Q: What does revTPSS give for a two-dimensional crystal of ScSbSe2Te (180°-twisted bilayer, Te-on-Se stacking) (remark: doubtful)?
A: The EA is 3.94 eV.

Task: estimate the DFT-HSE06 result for a two-dimensional crystal of Y2Te2Se (bilayer, parallel stacking, Te over Y).
Answer: EA 4.97 eV